Simulation summary

According to r²SCAN, the (119) facet of tetragonal Ag$_{10}$In$_{6}$P$_{7}$ (space group P$\bar{4}$m2) has a work function Φ of 4.68 eV.
At the r²SCAN level, the (352) facet of tetragonal NiPtS$_{2}$ (space group P4$_{2}$/m) (spin polarization neglected) shows a work function Φ of 5.52 eV.
At the r2SCAN+rVV10 level, the (001) facet of tetragonal Ta$_{9}$As (space group P4/nmm) shows a work function Φ of 4.81 eV.
According to r²SCAN, the (111) surface of HfGa2Al (space group P4/mmm) has a work function Φ of 4.30 eV.
According to r²SCAN, the (101) surface of La2BiO2 (space group I4/mmm) has a work function Φ of 3.57 eV.
According to r²SCAN, the (112) facet of tetragonal Li$_{2}$PdSi (space group P4$_{2}$/mmc) has a work function Φ of 3.32 eV.
According to r²SCAN, the (131) surface of ZrTi5N6 (space group C2/m) has a work function Φ of 2.59 eV.
According to r²SCAN, the (0001) facet of hexagonal Lu$_{5}$Ir$_{3}$ (space group P6$_{3}$/mcm) has a work function Φ of 3.12 eV.
According to r²SCAN, the (210) facet of cubic CoNiBe$_{2}$ (space group Fm$\bar{3}$m) (spin polarization neglected) has a work function Φ of 4.61 eV.
At the r²SCAN level, the (031) surface of Pt3Al4Si4 (space group Ibam) shows a work function Φ of 4.80 eV.
At the GGA-PBEsol level, the (31$\bar{1}$) facet of monoclinic TaNiB$_{2}$ (space group C2/m) (spin polarization neglected) shows a work function Φ of 4.64 eV.
At the r²SCAN level, the (011) facet of orthorhombic Nb$_{3}$W (space group Pmma) shows a work function Φ of 3.62 eV.
At the r²SCAN level, the (101) facet of monoclinic SrOs$_{3}$RhB$_{4}$ (space group P2) shows a work function Φ of 2.66 eV.
According to r2SCAN+rVV10, the (011) facet of orthorhombic In$_{3}$SbTe$_{2}$ (space group Immm) has a work function Φ of 4.42 eV.
According to r²SCAN, the (01-13) surface of ScMg8N2 (space group P-3m1) has a work function Φ of 3.56 eV.
At the r²SCAN level, the (100) surface of SrAl3 (space group Cmcm) shows a work function Φ of 3.30 eV.
At the GGA-PBEsol level, the (112) facet of tetragonal ScHfCu$_{4}$ (space group P4/mmm) shows a work function Φ of 3.26 eV.
At the r²SCAN level, the (0001) facet of trigonal LuPt$_{2}$Ga$_{2}$ (space group P$\bar{3}$m1) shows a work function Φ of 4.84 eV.
According to r²SCAN, the (100) facet of monoclinic Pd$_{19}$Pt$_{2}$Au$_{6}$O$_{30}$ (space group C2/m) has a work function Φ of 5.88 eV.
At the GGA-PBEsol level, the (221) facet of cubic Au$_{3}$Hg (space group Pm$\bar{3}$m) shows a work function Φ of 4.86 eV.
According to r²SCAN, the (010) surface of Mo2Ir3B5 (space group Imm2) has a work function Φ of 4.90 eV.
According to r2SCAN+rVV10, the (021) facet of orthorhombic Sr$_{6}$Ge$_{5}$N$_{2}$ (space group Pmmn) has a work function Φ of 2.93 eV.
At the r²SCAN level, the (211) surface of Y2NiIr (space group Fm-3m) (no spin) shows a work function Φ of 3.07 eV.
At the r²SCAN level, the (01$\bar{1}$1) facet of trigonal CuRhTe$_{2}$ (space group P$\bar{3}$m1) shows a work function Φ of 4.70 eV.
According to r²SCAN, the (11$\bar{2}$1) facet of hexagonal LaPd$_{2}$Cd$_{3}$ (space group P6/mmm) has a work function Φ of 3.60 eV.
At the GGA-PBEsol level, the (151) facet of orthorhombic HfTi$_{2}$Nb$_{3}$ (space group Cmmm) shows a work function Φ of 4.09 eV.
According to r²SCAN, the (01$\bar{1}$8) facet of rhombohedral Ca$_{3}$YO$_{4}$ (space group R$\bar{3}$m) has a work function Φ of 2.72 eV.
At the GGA-PBEsol level, the (11$\bar{2}$4) facet of hexagonal SrNi$_{2}$Ge (space group P6$_{3}$/mmc) (spin polarization neglected) shows a work function Φ of 3.42 eV.
At the r²SCAN level, the (11$\bar{2}$0) facet of trigonal KGa$_{3}$Al$_{2}$SnP$_{6}$ (space group P3m1) shows a work function Φ of 4.61 eV.
According to r²SCAN, the (110) facet of tetragonal Ta$_{2}$Ru$_{4}$ZnSn (space group I4$_{1}$/amd) has a work function Φ of 4.54 eV.
According to r²SCAN, the (10$\bar{1}$1) facet of ternary skutterudite Ge$_{3}$Ir$_{2}$Se$_{3}$ (space group R$\bar{3}$) has a work function Φ of 4.76 eV.
At the r2SCAN+D4 level, the (0001) facet of rhombohedral CuS (space group R$\bar{3}$m) shows a work function Φ of 5.75 eV.